Q: What does transition-state theory on r2SCAN+rVV10 give for MoCl5 adsorbed on a-SiO2 with a surface OH coverage of 4.1 per nm² (lateral cell area: 1.45 nm²) (remark: not checked against measurements; one patch of a glass that a learned potential made; the slab has a lower form)?
A: The Arrhenius activation energy of molecular desorption (250 °C) is 0.99 eV, the log10 of the prefactor of molecular desorption in s⁻¹ (250 °C) is 17.9, the log10 of the rate constant of molecular desorption in s⁻¹ (150 °C) is 6.1, the log10 of the rate constant of molecular desorption in s⁻¹ (250 °C) is 8.3, the log10 of the rate constant of molecular desorption in s⁻¹ (350 °C) is 9.9 and the log10 of the rate constant of molecular desorption in s⁻¹ (450 °C) is 10.9.

Q: What does transition-state theory on optB88-vdW//r2SCAN+rVV10 give for MoCl5 adsorbed on a full inhibitor layer of p-toluidine (bound by toluidine → C7H8N* + ½ H2; 2.0 per nm²), less one molecule per cell, on bare Mo(110) (1.54 nm² cell) (remark: not checked against measurements; with estimated vibrations)?
A: The Arrhenius activation energy of molecular desorption (400 °C) is 5.02 eV, the log10 of the rate constant of molecular desorption in s⁻¹ (250 °C) is -30.3, the log10 of the rate constant of molecular desorption in s⁻¹ (400 °C) is -19.5 and the log10 of the rate constant of molecular desorption in s⁻¹ (550 °C) is -12.7.

Task: estimate the transition-state theory on optB88-vdW//r2SCAN+rVV10 result for tricarbonyl(trimethylenemethane)ruthenium adsorbed on OH- and NH-terminated β-Si3N4(0001) (6.0 OH/nm², 6.0 NH/nm²) (lateral cell area: 1.50 nm²) (remark: not checked against measurements; the slab has a lower form).
Answer: Arrhenius activation energy of molecular desorption (250 °C) 0.59 eV, log10 of the rate constant of molecular desorption in s⁻¹ (150 °C) 10.2, log10 of the rate constant of molecular desorption in s⁻¹ (250 °C) 11.6, log10 of the rate constant of molecular desorption in s⁻¹ (350 °C) 12.5 and log10 of the rate constant of molecular desorption in s⁻¹ (450 °C) 13.1

Q: What does transition-state theory on r2SCAN+rVV10 give for (cyclopentadienyl)trimethoxohafnium adsorbed on a full inhibitor layer of butanethiol (bound by BuSH → C4H9* + S* + ½ H2; 2.7 per nm²), less one molecule per cell, on clean W(110) (lateral cell area: 1.48 nm²) (remark: not checked against measurements; with estimated vibrations)?
A: The Arrhenius activation energy of molecular desorption (250 °C) is 0.94 eV, the log10 of the prefactor of molecular desorption in s⁻¹ (250 °C) is 18.3, the log10 of the rate constant of molecular desorption in s⁻¹ (150 °C) is 7.2, the log10 of the rate constant of molecular desorption in s⁻¹ (250 °C) is 9.3 and the log10 of the rate constant of molecular desorption in s⁻¹ (350 °C) is 10.7.

Q: What does transition-state theory on rev-vdW-DF2//r2SCAN+rVV10 give for MoO2Cl2 adsorbed on a full inhibitor layer of acetylacetone (enol) (bound by Hacac → C5H7O2* + ½ H2; 2.5 per nm²), less one molecule per cell, on clean Ru(0001) (lateral cell area: 1.57 nm²) (remark: not checked against measurements; with estimated vibrations)?
A: The Arrhenius activation energy of molecular desorption (400 °C) is 2.10 eV, the log10 of the rate constant of molecular desorption in s⁻¹ (250 °C) is -2.9, the log10 of the rate constant of molecular desorption in s⁻¹ (400 °C) is 1.7 and the log10 of the rate constant of molecular desorption in s⁻¹ (550 °C) is 4.5.

Task: estimate the transition-state theory on r2SCAN+rVV10 result for HfI4 adsorbed on a full inhibitor layer of butanethiol (bound by BuSH + OH* → C4H9S* + H2O; 3.3 per nm²), less one molecule per cell, on a-HfO2 with a surface OH coverage of 6.7 per nm² (lateral cell area: 1.19 nm²) (remark: not checked against measurements; one patch of a glass that a learned potential made; with estimated vibrations).
Answer: Arrhenius activation energy of molecular desorption (250 °C) 1.60 eV, log10 of the prefactor of molecular desorption in s⁻¹ (250 °C) 18.9, log10 of the rate constant of molecular desorption in s⁻¹ (150 °C) -0.2, log10 of the rate constant of molecular desorption in s⁻¹ (250 °C) 3.5 and log10 of the rate constant of molecular desorption in s⁻¹ (350 °C) 5.9

Q: What does transition-state theory on optB88-vdW//r2SCAN+rVV10 give for dicarbonyl(methylcyclopentadienyl)(nitrosyl)molybdenum adsorbed on a full inhibitor layer of acetylacetone (enol) (bound by Hacac + OH* → C5H7O2* + H2O; 3.6 per nm²), less one molecule per cell, on a-Al2O3 with a surface OH coverage of 7.2 per nm² (lateral cell area: 1.11 nm²) (remark: not checked against measurements; one patch of a glass that a learned potential made; the slab has a lower form; with estimated vibrations)?
A: The Arrhenius activation energy of molecular desorption (250 °C) is 0.75 eV, the log10 of the rate constant of molecular desorption in s⁻¹ (150 °C) is 8.9, the log10 of the rate constant of molecular desorption in s⁻¹ (250 °C) is 10.7 and the log10 of the rate constant of molecular desorption in s⁻¹ (350 °C) is 11.8.